Ra2MnB6O12 in R-3
functional: r2SCAN+U
theoretical smallest direct gap: 4.16 eV
theoretical Eg^SOC: 3.93 eV

C10H10Cl2HgN6O2 in P-1
functional: r2SCAN+rVV10
electron effective mass m*: 10.00 m0

CaLaC in C2/m
functional: DFT-r2SCAN
volume dependence of the magnetic moment, ∂ln m/∂ln V: -0.26
K: 23.2 GPa

La2Co4AlGe3 in P-4m2
functional: DFT-r2SCAN
DOS at the Fermi level: 0.66 per eV per atom

MnNi2PtN in P4/mmm
functional: DFT-r2SCAN
density of states at the Fermi level with spin-orbit coupling: 0.71 per eV per atom
atomization energy per atom with SOC: 4.76 eV/atom

MgAl2H8 in P-3m1
functional: r2SCAN+rVV10
theoretical band gap: 5.16 eV

CeBiNpN2 in I4mm
functional: DFT-r2SCAN
magnetization M: 0.59 μB per atom

BiAm3Ru4O14 in R-3m
functional: DFT-r2SCAN
magnetization M: 0.64 μB per atom